Computed values

Ti diffusion along the Σ3(111)[1-10] symmetric tilt GB in fcc Al
functional: RPBE
remark: the same calculation in r2SCAN missed its lab check
energy of the segregated solute minus that at its most stable site in bulk Al: -0.02 eV